DFT results

compound, symmetry, functional, result
BiMg2MnO6, Cmcm, r²SCAN+U, hole effective mass along a 2.2 m_e; hole mass parallel to the c-axis 4.6 m_e; hole eff. mass (b direction) 28 m_e
HfSnO4, Cmmm, DFT (r2SCAN), hole eff. mass (b direction) 1.7 m_e; hole effective mass along a 1.7 m_e; hole mass parallel to the c-axis 2.1 m_e
C7H5CaNO5, P21/c, r²SCAN+rVV10, hole effective mass at 3 degrees from the direction perpendicular to the bc plane 12 m_e; hole eff. mass (b direction) 16 m_e; hole mass 3° off the c-axis 36 m_e
Ti2Pt2GeSi, Pm, DFT (r2SCAN), hole eff. mass (b direction) 1.1 m_e; hole effective mass at 2° from the a axis 1.2 m_e; effective hole mass along a direction tilted 2° from the normal to the a–b plane 1.3 m_e
C12H10HgSe2, P21/c, r²SCAN+rVV10, hole mass parallel to the c-axis 1.1 m_e; hole eff. mass (b direction) 1.4 m_e; hole effective mass along a* 26 m_e
Li2TlInCl6, R-3, r²SCAN+rVV10, hole effective mass in the ab plane 3.2 m_e; hole mass parallel to the c-axis 0.99 m_e
C11H13N5, P-1, r²SCAN+rVV10, hole effective mass at 5° from the a axis 33 m_e
TlSbH2F8, C2/m, r²SCAN+rVV10, hole mass 3° off the c-axis 2.4 m_e; hole eff. mass (b direction) 2.7 m_e; hole effective mass at 3 degrees from the direction perpendicular to the bc plane 14 m_e
ordered Mg0.25Cd0.75Br2, R-3m, r²SCAN+rVV10, hole effective mass in the ab plane 3.5 m_e; hole mass parallel to the c-axis 1.8 m_e
Li2FeBr4, Cmmm, r²SCAN+U, hole mass parallel to the c-axis 3.4 m_e; hole effective mass along a 25 m_e
RbErO2, R-3m, DFT (r2SCAN), hole effective mass in the ab plane 1.7 m_e; hole mass parallel to the c-axis 3.4 m_e
Rb4MoF10, Cm, DFT (r2SCAN), hole eff. mass (b direction) 5.9 m_e
CdPSe2S, C2/m, r²SCAN+rVV10, hole eff. mass (b direction) 0.46 m_e; hole effective mass at 13 degrees from the direction perpendicular to the bc plane 0.77 m_e; hole mass 13° off the c-axis 3.1 m_e
C15H15NO6S, P-1, r²SCAN+rVV10, hole mass 14° off the c-axis 3.4 m_e; effective hole mass at 13 degrees from the direction perpendicular to the a–c plane 4.6 m_e; hole effective mass at 9° from the a axis 27 m_e
double perovskite Ca3WO6, -, DFT (r2SCAN), effective hole mass along a direction tilted 7° from the normal to the a–b plane 3.0 m_e; hole eff. mass (b direction) 8.6 m_e; hole effective mass at 7° from the a axis 12 m_e
AgGa5Te8, C2, r²SCAN+rVV10, hole effective mass at 4 degrees from the direction perpendicular to the bc plane 0.35 m_e; hole eff. mass (b direction) 0.72 m_e; hole mass 4° off the c-axis 1.0 m_e